According to rev-vdW-DF2, the reaction Hf(N(CH3)2)3Cp(g) + SiCl4(g) → HfSi(s) + 4 C2H4(g) + 3 HCN(g) + 4 HCl(g) (remark: this method missed its lab check, putting depositions too far uphill) has a ZPE-uncorrected reaction energy (electronic energies only) of 11.29 eV, a reaction Gibbs energy at 200 °C with all gaseous species at partial pressures of 1 bar of 3.84 eV, a reaction Gibbs energy at 300 °C with all gaseous species at partial pressures of 1 bar of 2.48 eV and a reaction Gibbs energy at 400 °C with all gaseous species at partial pressures of 1 bar of 1.12 eV.

According to r2SCAN+rVV10//rev-vdW-DF2, the reaction Ni(EtCp)2(g) + 5/2 (CH3)3CNH2(g) → Ni(s) + 43/4 C2H4(g) + 5/2 HCN(g) (remark: this method missed its lab check, putting depositions too far uphill) has a ZPE-uncorrected reaction energy (electronic energies only) of 13.14 eV, a reaction Gibbs energy at 200 °C with all gaseous species at partial pressures of 1 bar of 4.56 eV, a reaction Gibbs energy at 300 °C with all gaseous species at partial pressures of 1 bar of 2.99 eV and a reaction Gibbs energy at 400 °C with all gaseous species at partial pressures of 1 bar of 1.43 eV.

According to optB88-vdW//rev-vdW-DF2, the reaction Co(iPr-amd)2(g) + 2 SiH3N(CH3)2(g) → CoSi2(s) + 4 CH2CNCCH(g) + 2 CH3NCH2(g) + 15 H2(g) (iPr-amd: N,N'-diisopropylacetamidinate) (remark: this method missed its lab check, putting depositions too far uphill) has a ZPE-uncorrected reaction energy (electronic energies only) of 23.52 eV, a reaction Gibbs energy at 200 °C with all gaseous species at partial pressures of 1 bar of 7.99 eV, a reaction Gibbs energy at 300 °C with all gaseous species at partial pressures of 1 bar of 5.45 eV and a reaction Gibbs energy at 400 °C with all gaseous species at partial pressures of 1 bar of 2.87 eV.

According to r2SCAN+rVV10//rev-vdW-DF2, the reaction 2 WOF4(g) + B2H6(g) → W(s) + WO2F2(g) + 2 BF3(g) + 3 H2(g) (remark: this method missed its lab check, putting depositions too far uphill) has a ZPE-uncorrected reaction energy (electronic energies only) of -2.81 eV, a reaction Gibbs energy at 200 °C with all gaseous species at partial pressures of 1 bar of -4.85 eV, a reaction Gibbs energy at 300 °C with all gaseous species at partial pressures of 1 bar of -5.21 eV and a reaction Gibbs energy at 400 °C with all gaseous species at partial pressures of 1 bar of -5.58 eV.

At the RPBE//rev-vdW-DF2 level, the reaction Ti(N(CH3)2)4(g) + 2 SiHCl3(g) → TiSi2(s) + 4 HCN(g) + 4 CH4(g) + 6 HCl(g) (remark: this method missed its lab check, putting depositions too far uphill) shows a ZPE-uncorrected reaction energy (electronic energies only) of 7.79 eV, a reaction Gibbs energy at 200 °C with all gaseous species at partial pressures of 1 bar of -0.55 eV, a reaction Gibbs energy at 300 °C with all gaseous species at partial pressures of 1 bar of -2.08 eV and a reaction Gibbs energy at 400 °C with all gaseous species at partial pressures of 1 bar of -3.59 eV.

At the rev-vdW-DF2 level, the reaction Mo(C6H6)2(g) + 2 SiH3N(CH3)2(g) → MoSi2(s) + C6H6(g) + 2 CH3NCH2(g) + 3 C2H2(g) + 4 H2(g) (remark: this method missed its lab check, putting depositions too far uphill) shows a ZPE-uncorrected reaction energy (electronic energies only) of 6.84 eV, a reaction Gibbs energy at 200 °C with all gaseous species at partial pressures of 1 bar of 1.36 eV, a reaction Gibbs energy at 300 °C with all gaseous species at partial pressures of 1 bar of 0.38 eV and a reaction Gibbs energy at 400 °C with all gaseous species at partial pressures of 1 bar of -0.62 eV.

According to r2SCAN+rVV10//rev-vdW-DF2, the reaction 1/3 [CuCl]3(g) + 1/2 H2(g) → Cu(s) + HCl(g) (remark: this method missed its lab check, putting depositions too far uphill) has a ZPE-uncorrected reaction energy (electronic energies only) of -0.34 eV, a reaction Gibbs energy at 200 °C with all gaseous species at partial pressures of 1 bar of -0.40 eV, a reaction Gibbs energy at 300 °C with all gaseous species at partial pressures of 1 bar of -0.42 eV and a reaction Gibbs energy at 400 °C with all gaseous species at partial pressures of 1 bar of -0.43 eV.